{"formula": "AgAuIn2Se4", "sg": "I-42m, #121", "xc": "r2SCAN+rVV10", "average QTAIM atomic volume of Ag [Å^3]": 23.5, "average QTAIM atomic volume of Au [Å^3]": 27.6, "average QTAIM atomic volume of In [Å^3]": 21.5, "average QTAIM atomic volume of Se [Å^3]": 31.2}